Computed values

- Cd3ZnS3Te (space group Pm, #6), (010) in-plane biaxial strain of -1%: GLLB-SC theoretical band-gap energy 1.78 eV
- LiOsF6 (space group R-3): HSE06 hybrid DFT theoretical band-gap energy 3.55 eV
- KLiGeF6 (space group P312, #149): DFT-LDA theoretical band-gap energy 6.23 eV
- Nb4CuAl (space group I422, #97): HSE06 hybrid DFT theoretical band-gap energy 0.00 eV
- NaKHgTe (space group F-43m, #216): DFT (PBEsol) theoretical band-gap energy 1.30 eV
- CsGaH4 (space group F-43m): DFT-LDA theoretical band-gap energy 4.19 eV
- Ta3Co (space group P4/mmm, #123): PBEsol+DMFT theoretical band-gap energy 0.00 eV
- TaPd2Zn (space group Fmmm): r2SCAN meta-GGA theoretical band-gap energy 0.00 eV
- K3TaS4 (space group P-43m, #215): DFT (PBEsol) theoretical band-gap energy 3.30 eV
- Ga2S3 (gallium(III) sulfide) (space group Imm2, #44), (001) in-plane biaxial strain of +1%: B1WC theoretical band-gap energy 2.51 eV [measured: unstrained Ga2S3 (Cc): band gap = 3.2 eV]
- Sc4PdHg (space group P4/mmm, #123): DFT (PBEsol) theoretical band-gap energy 0.00 eV
- Ba3Mg3AsN2H3 (space group R3, #146): HISS theoretical band-gap energy 2.37 eV
- B2PAs (space group I-42d, #122), under biaxial strain of +1.6% in the (100) plane, other dimensions fixed: r2SCAN meta-GGA theoretical band-gap energy 1.24 eV
- VSe2 (vanadium diselenide) (space group R-3m, #166): DFT-LDA theoretical band-gap energy 0.00 eV
- GaP (gallium phosphide) (space group P4_2/mnm, #136): r2SCAN meta-GGA theoretical band-gap energy 1.43 eV [measured: GaP (phase not stated): band gap = 2.26 eV (indirect, p-type)]
- sinoite (disilicon dinitride oxide), (100) in-plane biaxial strain of -1.6%: DFT-LDA theoretical band-gap energy 5.13 eV
- KNaCu2Se2 (space group P-3m1, #164): HSE06 hybrid DFT theoretical band-gap energy 1.22 eV
- HfZrRh2As2 (space group P-4m2, #115): r2SCAN+rVV10 theoretical band-gap energy 1.22 eV
- Li2Al2SSe3 (space group C2, #5): DFT (PBEsol) theoretical band-gap energy 2.96 eV
- CaMnF6 (space group R-3, #148): HISS theoretical band-gap energy 6.85 eV
- K2NiF2Br2 (space group C2/m, #12): DFT (PBEsol) (remark: doubtful: two programs disagree under PBEsol) theoretical band-gap energy 0.73 eV
- Cs4Cd2SeS3 (space group Cm): r2SCAN meta-GGA theoretical band-gap energy 2.72 eV
- Mg2ZnCdSn2O8 (space group Imm2, #44): r2SCAN+D3(BJ)-ATM theoretical band-gap energy 2.45 eV
- CaIn2Se4 (space group I422): GW (G₀W₀@r2SCAN) theoretical band-gap energy 2.75 eV